First-principles data

According to r²SCAN+rVV10, a surface Ti atom (bonded to 5 O, and to O of the adsorbate; 1.6 Å below the adsorbate-free surface's top heavy atom; one of 2 alike) beside intact adsorbed Si(nPr)(OMe)3 on hydroxylated anatase TiO2(001), with 4.7 terminal OH per nm² (coverage 0.78 per nm²) (remark: the real surface's full reconstruction is left out) has a min. Ti-O bond distance of 1.78 Å, a largest bond length d(Ti–O) of 2.02 Å and a r(Ti_surf–O_ads) of 2.04 Å.